First-principles data

scalar-relativistic r²SCAN run on an isolated pair of neutral He and N atoms, lowest electronic state found, spin-unrestricted finished: net number of unpaired spins (0.6 Å apart) = 1, net number of unpaired spins (0.7 Å apart) = 1, net number of unpaired spins (0.8 Å apart) = 1, net number of unpaired spins (0.9 Å apart) = 1, net number of unpaired spins (1 Å apart) = 1, net number of unpaired spins (1.1 Å apart) = 1